crystal; symmetry; functional; result
dimanganese trioxide (Mn2O3); R-3; r²SCAN+U; magnetic moment 0.00 μB per atom
Ir3O; P-3; SCAN; formation energy 0.25 eV per atom
La4Si2AsO8Cl; P2_1/m; r²SCAN+rVV10; "density 5.53 g/cm³; energy above competing phases 23 meV/atom; cohesive energy 6.68 eV/atom"
Zr5MnAl3; P6_3/mcm; r²SCAN; magnetic moment 0.00 μB per atom